Simulation summary

DFT-r2SCAN gives W2Ge [P-31m] a near-Fermi-level density of states (DOS, window half-width ≈ 0.2 eV) of 0.438 states/eV per atom.
DFT-HSE06 gives D03 Mn3Ga (external pressure of 1.5 GPa) a near-Fermi-level density of states (DOS, window half-width ≈ 0.2 eV) of 0.316 states/eV per atom, a near-EF spin polarization of -7.70 % and a max. atomic spin moment ms of 4.395 Bohr magnetons. Experimentally, Mn3Ga (D0_22, I4/mmm) at ambient pressure has an ordered moment of 3.29 μB (for Mn, 2b site, total magnitude, tilted 21 deg from c-axis, neutron diffraction).
BLYP gives tetragonal IrRh4 [I4/m] a near-Fermi-level density of states (DOS, window half-width ≈ 0.2 eV) of 1.444 states/eV per atom.
MVS gives δ-AuSn [P63/mmc] (-1% equibiaxial strain in (0001)) a near-Fermi-level density of states (DOS, window half-width ≈ 0.2 eV) of 0.324 states/eV per atom and an average Fermi velocity of 12.11 10⁵ m/s.
SCAN predicts that tetragonal Ta4Nb5 [I4/mmm] has a near-Fermi-level density of states (DOS, window half-width ≈ 0.2 eV) of 1.368 states/eV per atom.
DFT-r2SCAN gives orthorhombic Ta3W2Mo3 [Imm2] (+1% equibiaxial strain in (010)) a near-Fermi-level density of states (DOS, window half-width ≈ 0.2 eV) of 0.522 states/eV per atom, a ΔE vs. the undeformed cell of 3.795 meV/atom and a mean in-plane stress (negative in compression) of 3.795 GPa.
DFT-r2SCAN gives AgCO3 [R-3c] (+3% biaxial strain in the (0001) plane) a near-Fermi-level density of states (DOS, window half-width ≈ 0.2 eV) of 0.472 states/eV per atom, a ΔE vs. the undeformed cell of 7.399 meV/atom and a mean in-plane stress (negative in compression) of 3.667 GPa.
revTPSS gives orthorhombic Cu2GeTe3 [Imm2] (under uniaxial strain of +1% in the [001] direction) a near-Fermi-level density of states (DOS, window half-width ≈ 0.2 eV) of 0.168 states/eV per atom.
MS2 predicts that cubic ScPd2Li [Fm-3m] has a near-Fermi-level density of states (DOS, window half-width ≈ 0.2 eV) of 0.504 states/eV per atom and an average Fermi velocity of 5.267 10⁵ m/s.
DFT-HSE06 gives SnGe2STe2 [P-3m1] (at 1 GPa) (remark: doubtful) a near-Fermi-level density of states (DOS, window half-width ≈ 0.2 eV) of 0.015 states/eV per atom.
DFT-PBEsol predicts that tetragonal Sc2PtAl4Ge2 [I4/mmm] has a near-Fermi-level density of states (DOS, window half-width ≈ 0.2 eV) of 0.372 states/eV per atom.
DFT-PBEsol predicts that orthorhombic Ir4Pt3 [Imm2] has a near-Fermi-level density of states (DOS, window half-width ≈ 0.2 eV) of 1.282 states/eV per atom.
EV93 gives La2Rh2PdSn3 [Amm2] a near-Fermi-level density of states (DOS, window half-width ≈ 0.2 eV) of 0.637 states/eV per atom.
DFT-r2SCAN gives tetragonal Zr8Nb [I4/mmm] a near-Fermi-level density of states (DOS, window half-width ≈ 0.2 eV) of 1.577 states/eV per atom.
DFT-PBEsol gives tetragonal YPd2P2 [P4/nmm] a near-Fermi-level density of states (DOS, window half-width ≈ 0.2 eV) of 0.281 states/eV per atom.
DFT-PBEsol gives rhombohedral Zr4VB3N2 [R-3m] a near-Fermi-level density of states (DOS, window half-width ≈ 0.2 eV) of 0.280 states/eV per atom.